r2SCAN+U predicts that CrAmCmHfO6 (F-43m) has a size of the spin moment per chromium atom with spin-orbit interaction included of 2.33 μ_B, a size of the spin moment per americium atom with spin-orbit interaction included of 6.21 μ_B, an absolute local spin moment on curium including SOC of 6.43 μ_B and a total spin magnetic moment with spin-orbit coupling of 2.98 μB per formula unit. DFT (r2SCAN) predicts that HfCo₄Sn (F-43m) has a size of the spin moment per hafnium atom with spin-orbit interaction included of 0.32 μ_B, a size of the spin moment per cobalt atom with spin-orbit interaction included of 1.72 μ_B and a total spin magnetic moment with spin-orbit coupling of 6.05 μB per formula unit.